* Zr5Sb3S (P-31m), neutral Zr vacancy (17-fold site), 54-atom cell: r2SCAN+rVV10 N(E) within ~0.4 eV of E_F 0.530 states/eV per atom